Crystal; Symmetry; Case; Functional; Remark; Result
PdTeSe; Pmn21; -; DFT-LDA; -; density of states within about 0.2 eV of the Fermi level 0.527 states/eV per atom
HfTiMoCo; P4mm; on the lattice of HfTiMoPt; PBEsol+SOC; -; calculated band gap 0.0 eV
VMoPtNi; Pmmm, #47; -; DFT (r2SCAN); -; volume 13 Å³ per atom
Ca₄MgTe₅; R-3m, #166; -; DFT (r2SCAN); -; energy of formation -1.7 eV per atom
KIrS₂; R3m, #160; -; DFT (PBEsol); without LO-TO splitting; top optical phonon 345 cm⁻¹
ordered In₀.₂Ga₀.₈Sb; Imm2, #44; -; DFT (PBEsol); -; elastic Debye temperature 240.0 K
HgP2; P63/mmc; at 8 GPa; r²SCAN+D3(BJ); "doubtful: it relaxed to a cell whose proportions differ from the given one's by over 8%; without LO-TO splitting"; top optical phonon 500 cm⁻¹
BaMg2Au2; I4/mmm; -; hybrid DFT (HSE06); -; lowest optical phonon at the zone centre (negative if imaginary) 65.30 cm⁻¹
Hg8S3SeTe4; P3m1; -; LC-ωPBE; -; calculated band gap 3.9 eV
SrMg₂AuAg; Fmm2, #42; -; r²SCAN+SOC; -; volume 24 Å³ per atom
ordered W₀.₇₅Mo₀.₂₅O₂; Pmm2, #25; -; DFT-LDA; -; energy of formation -2.3 eV per atom
KGeSb; P6₃mc, #186; -; hybrid DFT (HSE06); -; "calculated smallest direct gap 0.788 eV; hole mass (harmonic mean over directions) 0.292 m_e"
La4SnSe2S; I4/mmm; -; PET-OMat-S (machine-learned potential); -; elastic Debye temperature 243.9 K
CaMgAsI; R-3m, #166; -; PET-OMat-S+D3(BJ) (machine-learned potential); -; bulk modulus 28 GPa
Nb3B4; Immm; -; hybrid DFT (HSE06); without LO-TO splitting; top optical phonon 767 cm⁻¹
Nb5Mn; Cmmm; -; MACE-MPA-0 (machine-learned potential); -; volume 17 Å³ per atom